First-principles data

GGA-PBE gives Sn(Ge) (4-fold site) in BaHfGe₂Cl in Cc (12.5% Sn-doped) a near-Fermi-level density of states (DOS, window half-width ≈ 0.4 eV) of 0.413 states/eV per atom.
LDA predicts that neutral Bi(In) in InGa₂SbBi₂ in P3m1 (24-atom simulation cell) has a near-Fermi-level density of states (DOS, window half-width ≈ 0.4 eV) of 0.172 states/eV per atom.
PBE+D3(BJ) gives PbCdI₄ (lead cadmium iodide) in P3m1 a lattice constant a of 4.368 Å and a c-axis lattice parameter of 13.95 Å.
r2SCAN+rVV10 gives neutral V(Mg) in Mg₂HgZnO₄ (magnesium mercury zinc oxide) in Amm2 (32-atom simulation cell) a net μ_spin per cell of 2 Bohr magnetons and a largest atomic spin magnetic moment of 0.333 Bohr magnetons.
r²SCAN gives Bi(Te) (site 2 of 3) in Cd₅HgS₃Te₃ in P3m1 (11.1% Bi-doped) (remark: doubtful: the moment doesn't fit the electron count, so bands are partly filled on this k-mesh) a computed electronic gap between occupied and empty levels of 0.000 eV.
LDA predicts that ordered Sc₀.₅In₀.₅N(110) in P4/mmm (9.1 Å thick film) (remark: doubtful: it includes the strain energy of another functional's geometry) has a surface energy γ of 1.25 J/m².
LDA gives GaAl₄P₄As(010) in Cm (5.9 Å thick film) a computed direct band gap of 0.582 eV.
HSE06@PBE gives a sheet of r-BN in R3m (1 layer) an ionization potential of 6.64 eV.
GGA-PBE predicts that ordered Ge₀.₇₅Si₀.₂₅O₂ in P2 has a computed largest energy gap near the Fermi level of 2.633 eV and a computed electronic gap between occupied and empty levels of 2.633 eV.
GGA-PBEsol gives a (10-10) slab of In₂BiTe₃ (indium bismuth telluride) in P-3m1 (3.8 Å thick film) an electron work function of 4.51 eV.
GGA-PBEsol gives a (110) slab of InTe (indium telluride) in Fm-3m (17.4 Å thick film) a nearest-neighbor distance averaged over all atoms of 3.017 Å, a separation of the film's two opposite outermost atomic planes of 15.43 Å and a minimum distance between any two atoms of 2.969 Å.
LDA gives Sc2TaNbO8 in C2 an enthalpy of formation of -3.70 eV/atom.
PBE+D3(BJ) gives an ultrathin sheet of WSSe in R3m (layer count 3) (remark: doubtful) an ionization potential of 5.59 eV.
r2SCAN+SOC gives ZnHf2N3I in P4/mmm a computed band gap of 0.00 eV.
r2SCAN+rVV10 gives Cd₂P₃I(001) in C2/c (14.7 Å thick film) (remark: doubtful: it includes the strain energy of another functional's geometry) a surface energy γ of 0.92 J/m².
GGA-PBEsol gives GaBP2 in P3m1 a Debye temperature (elastic) of 611.4 K.